1. C1 Ge5 Si6 (P3m1): PBE a 3.835 Å, c 18.82 Å